Calculated properties

According to r2SCAN+rVV10, C10H8Cl4N2Re [Pc, no. 7] has a formation energy of -0.23 eV/atom.
At the r2SCAN meta-GGA level, Fe2CoGa [P4/mmm, no. 123] shows a formation energy of -0.14 eV/atom.
At the r2SCAN+U+rVV10 level, Rb3Mn2Br4Cl3 [Immm, no. 71] shows a formation energy of -1.80 eV/atom.
According to r2SCAN meta-GGA, zirconium molybdate [P-3m1, no. 164] has a formation energy of -2.53 eV/atom.
According to r2SCAN+U, BCAO [R-3, no. 148] has a formation energy of -1.86 eV/atom.
According to r2SCAN meta-GGA, LaCrN2 [Cmce, no. 64] has a formation energy of -1.10 eV/atom.
According to r2SCAN meta-GGA, Sr3GaGe3 [C2/m] has a formation energy of -0.63 eV/atom.
According to r2SCAN meta-GGA, CsRbC2 [Pnma, no. 62] has a formation energy of 0.17 eV/atom.
According to r2SCAN meta-GGA, Ti6RhIr [Cmmm, no. 65] has a formation energy of -0.51 eV/atom.
According to r2SCAN+rVV10, C15H11I2MnN3 [C2/c, no. 15] has a formation energy of -0.08 eV/atom.
At the r2SCAN+rVV10 level, SbTe5 [P2/m, no. 10] shows a formation energy of 0.01 eV/atom.
At the r2SCAN meta-GGA level, CaHf(PO4)2 [C2/m, no. 12] shows a formation energy of -3.05 eV/atom.
According to r2SCAN meta-GGA, Hf5In3P [P6_3/mcm, no. 193] has a formation energy of -0.55 eV/atom.
At the r2SCAN meta-GGA level, Sc11Pd4Ga9 [Cmmm] shows a formation energy of -0.77 eV/atom.
According to r2SCAN+rVV10, K3Li3MgBr8 [R-3m, no. 166] has a formation energy of -1.80 eV/atom.
At the r2SCAN meta-GGA level, Zr4Ni2Al5 [P2/m, no. 10] shows a formation energy of -0.49 eV/atom.
At the r2SCAN+rVV10 level, FrRaBi [Pnma] shows a formation energy of -0.83 eV/atom.
According to r2SCAN+rVV10, NaCl5 [Cm, no. 8] has a formation energy of -0.78 eV/atom.
At the r2SCAN+U level, La2MgMnO6 [C2/m, no. 12] shows a formation energy of -3.20 eV/atom.
According to r2SCAN+rVV10, CsRuBr6 [F-43m, no. 216] has a formation energy of -0.74 eV/atom.
According to r2SCAN meta-GGA, Ba11In6O3 [I4/mcm, no. 140] has a formation energy of -1.22 eV/atom.
According to r2SCAN meta-GGA, SrNiAl4 [Cmcm, no. 63] has a formation energy of -0.36 eV/atom.
According to r2SCAN meta-GGA, Er2Al3Ge4 [Cmce, no. 64] has a formation energy of -0.44 eV/atom.
According to r2SCAN meta-GGA, Sc2MnFe5B2 [P4/mbm, no. 127] has a formation energy of -0.16 eV/atom.